Calculated properties

A substitutional Zr impurity at the Hf site complexed with interstitial Cu in monoclinic HfO2 (P2_1/c) (charge +2, spin 1/2, about C1 symmetry, nucleus: O with 1 Cu at 1.91 Å, 2 Hf at 2.15 to 2.18 Å and 1 Zr at 2.23 Å, 1.91 Å from the atom with the most spin) was studied in DD-PBE0 on HSE06 geometries (remark: the sign means little, as η is near 1), where its C_Q(¹⁷O) equals -3.32 MHz.
Within r²SCAN on HSE06 geometries, a substitutional Y impurity at the Ti site in anatase O2Ti (I4_1/amd) (charge 0, spin 1/2, about C2v symmetry, nucleus: O with 2 Ti at 2.14 Å and 1 Y at 2.33 Å, with the most spin) (remark: a lower, rearranged state exists) is found to have a C_Q(¹⁷O) of -13.7 MHz and a Voronoi spin population of the atom of 0.844 electrons.
A substitutional Si impurity at the Al site in θ-Al2O3 (C2/m) (charge 0, spin 1/2, on the Al site with 4 O at a mean 1.77 Å, about C1 symmetry, nucleus: O with 1 Si at 1.70 Å and 2 Al at 1.82 to 1.83 Å, 1.7 Å from the atom with the most spin) was studied in r²SCAN on HSE06 geometries (remark: this charge is never the stable one), where its C_Q(¹⁷O) equals 3.65 MHz and its Voronoi spin population of the atom equals 0.104 electrons.
Within r²SCAN on HSE06 geometries, a substitutional La impurity at the Zr site complexed with a substitutional N impurity at the O site in monoclinic O2Zr (P2_1/c) (charge -1, spin 1/2, on the O site with 4 Zr at a mean 2.21 Å, about C1 symmetry, nucleus: O with 3 Zr at 2.05 to 2.13 Å, 2.83 Å from the atom with the most spin) (remark: this charge is never the stable one) is found to have a C_Q(¹⁷O) of -0.48 MHz and a Voronoi spin population of the atom of 0.014 electrons.